First-principles data

formula	case	functional	remark	core-level Al 2p3/2 binding-energy shift (relative to the substrate's own line) [eV]
bare, unpassivated (0001) surface of the α polymorph of Al2O3	surface Al atom (bonded to 3 O, and to N of the adsorbate; 0.4 Å above the adsorbate-free surface's top heavy atom) beside intact adsorbed SiMe3(NHSiMe3), surface coverage 0.73 nm⁻²	PBEsol ΔSCF on r2SCAN+rVV10 geometries	its lab check passed, but had no case like this	-0.21